GFN1-xTB (tight binding) run on Ge5 Si2 Sn1 (I-4, No. 82) finished: Voigt–Reuss–Hill shear modulus = 34.26 GPa, Young's modulus E in the Hill approximation = 89.04 GPa, elastic tensor component C11 = 108.3 GPa, elastic tensor component C12 = 56.18 GPa, elastic tensor component C13 = 57.10 GPa, elastic tensor component C33 = 108.2 GPa
r²SCAN+rVV10 run on Mn3 Ta1 V2 (P4/mmm, No. 123), (1 1 0) surface, film thickness 8.2 Å (remark: doubtful) finished: workfunction = 4.8 eV
r²SCAN-L run on Hf1 S3 Se3 Zr2 (Cm, No. 8) finished: direction-averaged hole mass mh (harmonic mean) = 0.329 m₀
vdW-DF-cx run on MgZrIrAl (F-43m), (110) surface, 9.0 Å film (remark: doubtful: it includes the strain energy of another functional's geometry) finished: surface energy = 1.9 J/m2
PBEsol run on Mg3Au2In2Ge2 (Cm) finished: atomic volume = 21 Å³/atom
r²SCAN+SOC run on CdHg2Te3 (Pmm2), neutral Hg vacancy (site 3 of 3), 24-atom cell, from the pure elements (remark: doubtful: it includes the strain energy of another functional's geometry) finished: formation energy = 1.7 eV
r²SCAN+rVV10 run on bcc tungsten, point defect Ta_W, 1 of 32 replaced finished: substitution energy = -0.6 eV
r2SCAN run on Ag1 Cu1 Pt6 Zn1 (Fmm2, No. 42) finished: enthalpy of formation = -0.2 eV atom⁻¹
PET-MAD-S 1.6 (machine-learned potential) run on Ir1 Sc1 Ti1 (P-62m, No. 189) finished: Voigt–Reuss–Hill shear modulus = 26.87 GPa, Young's modulus E in the Hill approximation = 74.89 GPa, elastic tensor component C11 = 145.1 GPa, elastic tensor component C12 = 115.9 GPa, elastic tensor component C13 = 92.69 GPa, elastic tensor component C33 = 163.8 GPa
HSE06 run on MnAu2Ag (I-4m2), (100) surface, 4.0 Å film (remark: doubtful) finished: mean density of states in a window of roughly ±0.2 eV centred on EF = 0.350 states/eV per atom, spin polarization ratio near the Fermi energy = 0.95 %
PBEsol run on AgSn2As3 (Cc) finished: bulk modulus B0 = 57 GPa
PBEsol run on Ba1 In1 Pd1 (C2/m, No. 12), (0 0 1) surface, film thickness 22.8 Å finished: surface energy = 0.5 J/m2
optB86b-vdW run on Al5 Mo1 Rh1 W1 (P4/mmm, No. 123) finished: mean density of states in a window of roughly ±0.4 eV centred on EF = 0.669 states/eV per atom
optPBE-vdW run on Ca8 N4 P1 (F-43m, No. 216) finished: calculated E_gap = 0.0 eV
HSE06 run on TiMo3N4 (P3m1), C substituting for N (site 1 of 8), 4.17% C finished: mean density of states in a window of roughly ±0.4 eV centred on EF = 0.318 states/eV per atom
r2SCAN run on strontium dialuminate (C2/c, No. 15), point defect Se_Al (site 1 of 2), 1 of 8 replaced finished: substitution energy = 9.4 eV